Simulation summary

Within DFT (PBEsol), In₃SbTe₂ (space group Immm) (pressurized to 0.5 GPa) is found to have a mean atomic volume of 28.2 Å³ per atom.

Within r2SCAN meta-GGA, PtY₃Zn₂ (space group P4/mmm) is found to have a unit-cell parameter a of 3.550 angstrom, a c lattice constant of 10.50 angstrom, a D_calc of 7.435 g cm⁻³ and an avg. NN distance rNN of 3.034 angstrom.